DFT results

compound & symmetry & system & functional & remark & result \\
\hline
wurtzite AlN & P63mc & S on N's site next to S on N's site, in its lowest form at each charge & DFT-HSE06 & the pair may not be bound; its two charges lie on unlike sites or axes; not checked against measurements & (+1/0) charge transition level above the VBM 5.03 eV; pressure coefficient of the energy separation from the VBM up to the (+1/0) level 10 meV/GPa; pressure coefficient of the depth of the (+1/0) charge transition level below the conduction band edge 34 meV/GPa \\
orthorhombic Sb2Se3 & Pnma & B on Se's site, on the 4c site with 5 Sb neighbours at a mean 3.00 Å & DFT-HSE06 & an unsure finite-size correction & (+5/+3) charge transition level above the VBM 0.37 eV; (+5/+3) charge transition level below the CBM 1.07 eV \\
hexagonal GaN & - & missing Ga atom adjacent to F in an interstitial position (V$_{Ga}$–F$_{i}$), total magnetization (μB): 1 for q = +1, 2 for q = 0 & DFT-HSE06 & the spin is unsure; may be a broken-symmetry spin state; the same atoms are lower as another defect & (+1/0) charge transition level above the VBM 1.10 eV; (+1/0) charge transition level below the CBM 2.12 eV \\
rhombohedral LaAlO$_3$ & R$\bar{3}$c & Br-on-O substitution (Br$_{O}$) & r2SCAN with HSE06 band edges + a hydrogenic model with r2SCAN's band mass & r2SCAN misplaces the host's 4f levels; the host's gap may be too narrow; this method missed its lab check & (+1/0) charge transition level above the VBM 5.30 eV; (+1/0) charge transition level below the CBM 0.01 eV \\
monoclinic ScAl$_7$N$_8$ & Cm & Ir-on-Al substitution (Ir$_{Al}$), chemically ordered alloy, 2a site, 4 N neighbors, mean bond length 1.91 Å & r2SCAN with HSE06 band edges & spin-orbit coupling matters here, and is left out; less sure for a partly filled d or f shell; a charge may not be stable; an unsure finite-size correction; the carriers may be the host's own; the host's gap may be too narrow & (+3/+2) charge transition level above the VBM 0.18 eV; (+3/+2) charge transition level below the CBM 5.16 eV \\
sinoite (Si$_2$N$_2$O) & - & Ni-on-Si substitution (Ni$_{Si}$), total magnetization (μB): 5 for q = +1, 4 for q = 0 & HISS & the spin is unsure; this method missed its lab check & (+1/0) charge transition level above the VBM 0.90 eV; (+1/0) charge transition level below the CBM 6.53 eV \\
zinc-blende GaAs & F$\bar{4}$3m & Ga-on-As antisite defect adjacent to a Zn-on-Ga substitution (Ga$_{As}$–Zn$_{Ga}$), energetically preferred configuration in each charge state & DD-r2SCAN & - & (0/−1) charge transition level above the VBM 0.33 eV; pressure coefficient of the energy separation from the VBM up to the (0/-1) level -3 meV/GPa; pressure coefficient of the depth of the (0/-1) charge transition level below the conduction band edge 116 meV/GPa \\
cubic ZnTe & F$\bar{4}$3m & Sc-on-Zn substitution (Sc$_{Zn}$), total magnetization (μB): 0 for q = +1, 1 for q = 0 & DD-r2SCAN & - & (+1/0) charge transition level above the VBM 1.78 eV; (+1/0) charge transition level below the CBM 0.71 eV \\
diamond cubic Si & Fd$\bar{3}$m & substitutional Bi impurity adjacent to a Si interstitial (Bi$_{Si}$–Si$_{i}$), total magnetization (μB): 1 for q = 0, 0 for q = -1 & DD-r2SCAN & it has rearranged away from the named sites & (0/−1) charge transition level above the VBM 0.91 eV; (0/−1) charge transition level below the CBM 0.24 eV \\
4H-SiC & P6$_3$mc & Al-on-Si substitution adjacent to a F-on-C substitution (Al$_{Si}$–F$_{C}$), energetically preferred configuration in each charge state & DFT-HSE06 & not checked against measurements & (+2/0) charge transition level above the VBM 1.46 eV; pressure coefficient of the energy separation from the VBM up to the (+2/0) level 1 meV/GPa; pressure coefficient of the depth of the (+2/0) charge transition level below the conduction band edge 1 meV/GPa \\
α-Al$_2$O$_3$ & - & C-on-Al substitution adjacent to a missing O atom (C$_{Al}$–V$_{O}$), N↑ − N↓ equivalent to 0 μB at q = +3 and 1 μB at q = +2, higher-lying local minimum at q = +2 & DFT-HSE06 & it has rearranged away from the named sites; one charge is never the lowest (negative U); an unsure charge correction & (+3/+2) charge transition level above the VBM 4.04 eV; (+3/+2) charge transition level below the CBM 4.07 eV \\
Zn2SnO4 & P4122 & Ni on Sn's site & DD-RSH-CAM & less sure for a partly filled d or f shell; a charge may not be stable; the host's gap may be too wide; this method missed its lab check & (0/−1) charge transition level above the VBM 2.03 eV; (0/−1) charge transition level below the CBM 2.75 eV \\
free-standing hexagonal BN monolayer with one N atom replaced by Mo & - & - & dielectric-dependent range-separated hybrid r2SCAN & such values missed their lab check & (+1/0) charge transition level above the VBM 2.00 eV; vacuum-referenced (+1/0) charge transition level -5.85 eV; (0/−1) charge transition level above the VBM 5.77 eV; vacuum-referenced (0/-1) charge transition level -2.08 eV \\
galena (PbS) & - & B in an interstitial position (B$_{i}$) & DD-RSH-CAM + a hydrogenic model with r2SCAN's band mass & a lower state may be missing; spin-orbit coupling matters here, and is left out; this method missed its lab check & (+3/+2) charge transition level above the VBM 0.59 eV; (+3/+2) charge transition level below the CBM 0.00 eV; (+2/+1) charge transition level above the VBM 0.59 eV; (+2/+1) charge transition level below the CBM 0.00 eV; (+1/0) charge transition level above the VBM 0.59 eV; (+1/0) charge transition level below the CBM 0.00 eV \\
B-Nb$_2$O$_5$ & C2/c & Au-on-Nb substitution (Au$_{Nb}$) & r2SCAN with HSE06 band edges & spin-orbit coupling matters here, and is left out; less sure for a partly filled d or f shell; the host's gap is unsure & (+4/+3) charge transition level above the VBM 0.58 eV; (+4/+3) charge transition level below the CBM 3.48 eV; (+3/0) charge transition level above the VBM 1.19 eV; (+3/0) charge transition level below the CBM 2.87 eV; (0/−2) charge transition level above the VBM 2.25 eV; (0/−2) charge transition level below the CBM 1.82 eV \\
single Mn atom adsorbed on a suspended 2H-WSe$_2$ monolayer & - & - & r2SCAN+rVV10+SOC & such values missed their lab check & (+1/0) charge transition level above the VBM 0.89 eV; (+1/0) charge transition level below the CBM 0.52 eV; vacuum-referenced (+1/0) charge transition level -4.20 eV \\
wurtzite ZnO & - & P-on-O substitution (P$_{O}$), total magnetization (μB): 1 for q = +4, 0 for q = +3 & HISS & it has rearranged away from the named sites; one charge is never the lowest (negative U); the same atoms are lower as another defect; an unsure charge correction; this method missed its lab check & (+4/+3) charge transition level above the VBM 1.34 eV; (+4/+3) charge transition level below the CBM 2.12 eV \\
HfSiO4 & I41/amd & P on Si's site next to P on Si's site, in its lowest form at each charge & DD-r2SCAN & the pair may not be bound; not checked against measurements & (+2/0) charge transition level above the VBM 6.41 eV; pressure coefficient of the energy separation from the VBM up to the (+2/0) level 17 meV/GPa; pressure coefficient of the depth of the (+2/0) charge transition level below the conduction band edge 7 meV/GPa \\
an extra Ru atom in amorphous Ge2As3Se5 & - & mean over cells' lowest sites & PBEsol on r2SCAN geometries & not checked against measurements; a learned potential made the glass; the guest binds to a flaw of the glass in some cells; inside a band & (+2/+1) charge transition level above the VBM -0.01 eV \\
monolayer 1T-PtSe$_2$ (free-standing) containing CO_Se & - & - & DFT-HSE06 & such values missed their lab check & (+1/0) charge transition level above the VBM 0.22 eV; (+1/0) charge transition level below the CBM 1.76 eV; vacuum-referenced (+1/0) charge transition level -5.91 eV; (0/−1) charge transition level above the VBM 1.30 eV; (0/−1) charge transition level below the CBM 0.68 eV; vacuum-referenced (0/-1) charge transition level -4.84 eV \\
Ni_i in amorphous Zr$_2$Al$_2$O$_7$ & - & mean of per-cell minimum-energy sites & r2SCAN+rVV10 on r2SCAN geometries & not checked against measurements; a learned potential made the glass; charge or spin leaves the guest in some cells & (+1/0) charge transition level above the VBM 3.26 eV; (0/−1) charge transition level above the VBM 3.74 eV \\
monoclinic HfO$_2$ & - & Ba-on-Hf substitution adjacent to a F-on-O substitution (Ba$_{Hf}$–F$_{O}$), 3-fold Hf-coordinated O site, mean distance 2.08 Å, total magnetic moment 0 μB for q = +1 and 1 μB for q = 0 & DD-r2SCAN & one charge is never the lowest (negative U) & (+1/0) charge transition level above the VBM 1.76 eV; (+1/0) charge transition level below the CBM 4.82 eV \\
hexagonal La$_2$O$_3$ & - & B-on-La substitution (B$_{La}$) & DFT-HSE06 & r2SCAN misplaces the host's 4f levels; the host's gap may be too narrow & (0/−1) charge transition level above the VBM 4.73 eV; (0/−1) charge transition level below the CBM 0.51 eV \\
Ge_i in amorphous ZrO$_2$ & - & mean of per-cell minimum-energy sites & DFT-r2SCAN & not checked against measurements; a learned potential made the glass; charge or spin leaves the guest in some cells & (+2/0) charge transition level above the VBM 3.16 eV \\